First-principles data

According to r²SCAN, Os3As2S4 (P21/c) (elements: metals) has a lowest formation energy of an AB + BA antisite defect pair of 5.88 eV. According to r²SCAN, Ag2BeSiO4 (Pc) (elements: metals) has a lowest formation energy of an AB + BA antisite defect pair of 1.99 eV. According to r²SCAN, B14Li2Sr (P4/mbm, No. 127) (elements: metals) has a lowest formation energy of an AB + BA antisite defect pair of 2.14 eV. According to r²SCAN, CuLaSb2 (P4/nmm, No. 129) has a lowest formation energy of an AB + BA antisite defect pair of 1.12 eV. At the r²SCAN level, O4Rh2Sr (Pnma, No. 62) (elements: metals) shows a lowest formation energy of an AB + BA antisite defect pair of 3.73 eV. According to r²SCAN, Fe2Pd (Fd-3m, No. 227) (elements: metals) has a lowest formation energy of an AB + BA antisite defect pair of 1.03 eV. At the r2SCAN+rVV10 level, CsIrTe2 (R-3m, No. 166) (elements: metals) shows a lowest formation energy of an AB + BA antisite defect pair of 2.55 eV. According to r2SCAN+rVV10, KTaTe2 (P6_3/mmc, No. 194) (elements: metals) has a lowest formation energy of an AB + BA antisite defect pair of 4.87 eV. According to r²SCAN, LaCuSb (P63/mmc) (elements: metals) (remark: another defect is cheaper) has a lowest formation energy of an AB + BA antisite defect pair of 2.61 eV. According to r²SCAN, FeIrSn (F-43m, No. 216) (elements: metals) has a lowest formation energy of an AB + BA antisite defect pair of 1.15 eV. At the r²SCAN level, HfRuTe (F-43m, No. 216) (elements: metals) shows a lowest formation energy of an AB + BA antisite defect pair of 3.67 eV. According to r²SCAN, AsHfKSe (R3m, No. 160) (elements: metals) has a lowest formation energy of an AB + BA antisite defect pair of 4.04 eV.